Calculated properties

Q: What does LAK with a full core hole on r²SCAN geometries give for an O atom (neighbours Ga at 1.97 Å (which has 5 O), In at 2.07 Å (5 O), In at 2.08 Å (5 O)) in amorphous InGaZnO4 (defect-free, quenched sample 2, 1 eV broadening, energy scale calibrated to ZnO's measured peak) (remark: such values missed their lab check; a learned potential made the glass)?
A: The rising-edge energy at 0.25 Mb in the O K-edge absorption spectrum is 531.30 eV, the normalized first moment of the O K-edge XAS spectrum over 528–548 eV is 538.59 eV, the location of the 1st of 4 maxima in the O K-edge absorption cross-section is 532.6 eV, the O K-edge photoabsorption peak location (no. 2 of 4) is 534.7 eV, the O K-edge XAS peak energy E_peak (3rd of 4) is 540.5 eV and the O K-edge XANES peak energy (peak 4 of 4) is 546.4 eV.